Calculated properties

| Crystal | Symmetry | System | Method | Remark | Effective mass of electrons [m_e] |
|---|---|---|---|---|---|
| Mo<sub>2</sub>O<sub>2</sub>ICl<sub>7</sub> | No. 1 | - | rev-vdW-DF2 | - | 1.26 |
| GaAl<sub>2</sub>AsSb<sub>2</sub> | No. 119 | - | r2SCAN | - | 0.10 |
| Sn<sub>4</sub>SSe<sub>7</sub> | No. 8 | - | HSE06+D3(BJ) | doubtful | 0.33 |
| CdI<sub>2</sub> | No. 166 | 2D sheet, 3-layer-thick film | r2SCAN+D3(BJ) | - | 0.50 |